{"formula": "Ge₇Si₃", "sg": "R3m", "xc": "HSE", "atomic volume [A^3/atom]": 22.0}
{"formula": "SrCa3S4", "sg": "Cmmm", "xc": "PBEsol+D3", "formation energy [eV/atom]": -2.41}
{"formula": "BaSn₃O₄", "sg": "P6̄2c", "xc": "GGA-PBEsol", "hole effective mass mh* harmonically averaged over directions [mₑ]": 0.803, "G_VRH [GPa]": 21.67, "aggregate Young's modulus Y (VRH) [GPa]": 55.36, "c11 [GPa]": 54.11, "c12 [GPa]": 33.70}
{"formula": "MnS2", "sg": "R-3m", "case": "+3.6% biaxial strain in the (0001) plane", "xc": "rVV10", "lowest ω_opt(Γ) (< 0 if imaginary) [1/cm]": 237.2}
{"formula": "In₂Se₅S", "sg": "P1", "xc": "DD-r²SCANH", "calculated E_gap [eV]": 1.59}
{"formula": "Ge₃Si", "sg": "P6̄m2", "xc": "optB86b-vdW", "calculated lowest direct bandgap [eV]": 0.305}
{"formula": "orthorhombic V₂O₅", "sg": "Pmmn", "case": "+4.5% [010] uniaxial strain, lateral dimensions fixed", "xc": "PBE0", "remark": "doubtful: it relaxed to a cell whose proportions differ from the given one's by over 8%", "lowest ω_opt(Γ) (< 0 if imaginary) [1/cm]": 64.50}
{"formula": "Cs2ThBr2I4", "sg": "C2/m", "xc": "r²SCAN", "remark": "doubtful", "electron effective mass [mₑ]": 6.02}